Simulation summary

PET-OMat-S (machine-learned potential) gives trigonal HfTaNb₄N₆ [P3m1] an elastic stiffness c44 of 163.6 GPa.

PET-OMAD-S+D3(BJ) (machine-learned potential) gives hexagonal cadmium telluride [P6₃mc] an elastic stiffness c44 of 11.01 GPa, a Poisson's ratio (Voigt–Reuss–Hill average) of 0.372, a speed of sound (longitudinal, polycrystalline) of 3.183 km s⁻¹, an aggregate shear-wave velocity V_S of 1.435 km s⁻¹ and an elastic-constant Debye temperature T_D of 150.2 K. Experiment gives CdTe (F-43m) a Poisson's ratio of 0.4 and a Debye temperature of 160 K (calorimetric, limit T to 0 K). Experiment gives CdTe (zincblende, F-43m) a longitudinal speed of sound of 3.4 km/s (300 K) and a transverse speed of sound of 1.7 km/s (300 K).

PET-MAD-S 1.6 (machine-learned potential) gives RbAsTe2 [P4/mbm] an elastic stiffness c44 of 7.31 GPa and a Poisson's ratio (Voigt–Reuss–Hill average) of 0.303.

PET-OMAD-S (machine-learned potential) predicts that trigonal ordered Ga₀.₅Al₀.₅As₀.₅Sb₀.₅ [P3m1] has an elastic stiffness c44 of 24.56 GPa, a Poisson's ratio (Voigt–Reuss–Hill average) of 0.276, a Vickers hardness H_V from an empirical formula of 4.314 GPa, a speed of sound (longitudinal, polycrystalline) of 4.431 km s⁻¹, an aggregate shear-wave velocity V_S of 2.465 km s⁻¹ and an elastic-constant Debye temperature T_D of 276.2 K.

PET-OMAD-S (machine-learned potential) gives tetragonal ordered In₀.₅Ga₀.₅P [P4̄m2] (at the lattice parameters of InGaAs₂) an elastic stiffness c44 of 39.59 GPa, a Poisson's ratio (Voigt–Reuss–Hill average) of 0.184, a speed of sound (longitudinal, polycrystalline) of 4.603 km s⁻¹, an aggregate shear-wave velocity V_S of 2.863 km s⁻¹ and an elastic-constant Debye temperature T_D of 319.5 K.

PET-OMat-S (machine-learned potential) predicts that tetragonal VCr₅Co₄ [P4/mmm] has an elastic stiffness c44 of 104.7 GPa.

PET-MAD-S 1.6+D3(BJ) (machine-learned potential) gives trigonal Sn₃TiS₄Se₄ [P3m1] an elastic stiffness c44 of 9.55 GPa.

DFT-LDA predicts that cubic Li₃In [Fm3̄m] has an elastic stiffness c44 of 34.85 GPa, a Poisson's ratio (Voigt–Reuss–Hill average) of 0.238, a speed of sound (longitudinal, polycrystalline) of 4.211 km s⁻¹, an aggregate shear-wave velocity V_S of 2.470 km s⁻¹ and an elastic-constant Debye temperature T_D of 318.1 K.

AM05 predicts that cubic copper(II) selenide [F4̄3m] has an elastic stiffness c44 of 16.96 GPa, a Poisson's ratio (Voigt–Reuss–Hill average) of 0.434, a speed of sound (longitudinal, polycrystalline) of 3.921 km s⁻¹, an aggregate shear-wave velocity V_S of 1.339 km s⁻¹ and an elastic-constant Debye temperature T_D of 167.4 K.

MACE-MPA-0 (machine-learned potential) predicts that trigonal TiCrC [P3m1] has an elastic stiffness c44 of 69.63 GPa, a Poisson's ratio (Voigt–Reuss–Hill average) of 0.308, a speed of sound (longitudinal, polycrystalline) of 7.448 km s⁻¹, an aggregate shear-wave velocity V_S of 3.921 km s⁻¹ and an elastic-constant Debye temperature T_D of 583.4 K.

PET-OMat-S (machine-learned potential) predicts that hexagonal Ti₄MoN₅ [P6̄m2] has an elastic stiffness c44 of 152.4 GPa.

DFT (PBE) predicts that Sc4AlN5 [I4/mmm] has an elastic stiffness c44 of 172.8 GPa, a Poisson's ratio (Voigt–Reuss–Hill average) of 0.193, a speed of sound (longitudinal, polycrystalline) of 9.870 km s⁻¹, an aggregate shear-wave velocity V_S of 6.090 km s⁻¹ and an elastic-constant Debye temperature T_D of 899.9 K.

SevenNet-l3i5 (machine-learned potential) predicts that Nb3Co3GeSi2 [P-6] has an elastic stiffness c44 of 105.6 GPa, a Poisson's ratio (Voigt–Reuss–Hill average) of 0.345, a speed of sound (longitudinal, polycrystalline) of 6.257 km s⁻¹, an aggregate shear-wave velocity V_S of 3.044 km s⁻¹ and an elastic-constant Debye temperature T_D of 423.8 K.

SevenNet-0 (machine-learned potential) gives Si3Ge3N8 [R3] an elastic stiffness c44 of 100.3 GPa, a Poisson's ratio (Voigt–Reuss–Hill average) of 0.279, a Vickers hardness H_V from an empirical formula of 17.22 GPa, a speed of sound (longitudinal, polycrystalline) of 8.966 km s⁻¹, an aggregate shear-wave velocity V_S of 4.964 km s⁻¹ and an elastic-constant Debye temperature T_D of 749.2 K.

PET-OMAD-S (machine-learned potential) gives TaMoN [I-4m2] an elastic stiffness c44 of 115.3 GPa, a Poisson's ratio (Voigt–Reuss–Hill average) of 0.281, a speed of sound (longitudinal, polycrystalline) of 5.963 km s⁻¹, an aggregate shear-wave velocity V_S of 3.293 km s⁻¹ and an elastic-constant Debye temperature T_D of 472.7 K.

PBE+D3 predicts that tetragonal Ga₃AsSb₂ [I4̄m2] (remark: doubtful) has an elastic stiffness c44 of 39.57 GPa, a Poisson's ratio (Voigt–Reuss–Hill average) of 0.256, a Vickers hardness H_V from an empirical formula of 4.684 GPa, a speed of sound (longitudinal, polycrystalline) of 4.222 km s⁻¹, an aggregate shear-wave velocity V_S of 2.418 km s⁻¹ and an elastic-constant Debye temperature T_D of 264.9 K.

DFT (PBEsol) gives B2 TiRu an elastic stiffness c44 of 93.07 GPa, a Poisson's ratio (Voigt–Reuss–Hill average) of 0.287, a speed of sound (longitudinal, polycrystalline) of 6.676 km s⁻¹, an aggregate shear-wave velocity V_S of 3.649 km s⁻¹ and an elastic-constant Debye temperature T_D of 501.0 K.

PET-OMat-S (machine-learned potential) gives tetragonal Li₃Ge₂ [P4/mbm] an elastic stiffness c44 of 21.88 GPa and a Poisson's ratio (Voigt–Reuss–Hill average) of 0.271.

PET-OMAD-S (machine-learned potential) predicts that TiTa5C6 [P-3m1] has an elastic stiffness c44 of 207.2 GPa.

MACE-MPA-0 (machine-learned potential) predicts that MnPdNi6 [P4/mmm] has an elastic stiffness c44 of 118.1 GPa.

EAM (force field) predicts that tetragonal Ti₂CuAl [P4/mmm] (remark: doubtful: it relaxed to a cell whose proportions differ from the given one's by over 8%) has an elastic stiffness c44 of 58.36 GPa, a Poisson's ratio (Voigt–Reuss–Hill average) of 0.340, a speed of sound (longitudinal, polycrystalline) of 5.616 km s⁻¹, an aggregate shear-wave velocity V_S of 2.764 km s⁻¹ and an elastic-constant Debye temperature T_D of 366.2 K.

DFT (PBEsol) predicts that cubic ordered Mg₀.₅Cd₀.₅Ag [Fm3̄m] has an elastic stiffness c44 of 58.34 GPa and a Poisson's ratio (Voigt–Reuss–Hill average) of 0.369.

PET-MAD-S 1.6 (machine-learned potential) gives hexagonal tantalum nitride [P6₃mc] an elastic stiffness c44 of 69.64 GPa, a Poisson's ratio (Voigt–Reuss–Hill average) of 0.355, a speed of sound (longitudinal, polycrystalline) of 5.541 km s⁻¹, an aggregate shear-wave velocity V_S of 2.629 km s⁻¹ and an elastic-constant Debye temperature T_D of 375.9 K.

SevenNet-0 (machine-learned potential) gives trigonal Mg₄CdZnO₆ [P3̄m1] an elastic stiffness c44 of 56.75 GPa.

PET-MAD-S 1.6 (machine-learned potential) gives tetragonal CGeSi₁₄ [P4̄2m] an elastic stiffness c44 of 77.25 GPa.

MACE-MPA-0 (machine-learned potential) predicts that Hg6SSe4Te [P3m1] has an elastic stiffness c44 of 11.55 GPa, a Poisson's ratio (Voigt–Reuss–Hill average) of 0.352, a speed of sound (longitudinal, polycrystalline) of 2.771 km s⁻¹, an aggregate shear-wave velocity V_S of 1.326 km s⁻¹ and an elastic-constant Debye temperature T_D of 140.7 K.

PET-OMAD-S (machine-learned potential) gives chalcopyrite CdSnP2 [I-42d] (on the lattice of CdSnAs2) an elastic stiffness c44 of 36.80 GPa, a Poisson's ratio (Voigt–Reuss–Hill average) of 0.195, a speed of sound (longitudinal, polycrystalline) of 4.188 km s⁻¹, an aggregate shear-wave velocity V_S of 2.579 km s⁻¹ and an elastic-constant Debye temperature T_D of 279.0 K. When unstrained CdSnP2 (chalcopyrite, I-42d) is measured, the Debye temperature is 264 K.

DFT (PBEsol) predicts that tetragonal PbSn₄S₅ [I4/mmm] has an elastic stiffness c44 of 17.13 GPa, a Poisson's ratio (Voigt–Reuss–Hill average) of 0.279, a speed of sound (longitudinal, polycrystalline) of 4.221 km s⁻¹, an aggregate shear-wave velocity V_S of 2.338 km s⁻¹ and an elastic-constant Debye temperature T_D of 268.7 K.

SevenNet-0 (machine-learned potential) predicts that trigonal Au₂In₆Bi [P3̄m1] has an elastic stiffness c44 of 5.79 GPa, a Poisson's ratio (Voigt–Reuss–Hill average) of 0.425, a speed of sound (longitudinal, polycrystalline) of 2.323 km s⁻¹, an aggregate shear-wave velocity V_S of 0.839 km s⁻¹ and an elastic-constant Debye temperature T_D of 93.56 K.

MACE-MPA-0+D3(BJ) (machine-learned potential) predicts that rhombohedral Ce₂CdSnO₆ [R3] has an elastic stiffness c44 of 36.58 GPa, a Poisson's ratio (Voigt–Reuss–Hill average) of 0.340, a speed of sound (longitudinal, polycrystalline) of 4.271 km s⁻¹, an aggregate shear-wave velocity V_S of 2.101 km s⁻¹ and an elastic-constant Debye temperature T_D of 282.4 K.

PET-MAD-S 1.6 (machine-learned potential) gives trigonal Ge₂Pb₉C [P3m1] an elastic stiffness c44 of 11.08 GPa.

PET-MAD-S 1.6 (machine-learned potential) gives tetragonal Ga₅InN₆ [P4/mmm] an elastic stiffness c44 of 185.1 GPa, a Poisson's ratio (Voigt–Reuss–Hill average) of 0.261, a speed of sound (longitudinal, polycrystalline) of 7.356 km s⁻¹, an aggregate shear-wave velocity V_S of 4.182 km s⁻¹ and an elastic-constant Debye temperature T_D of 642.4 K.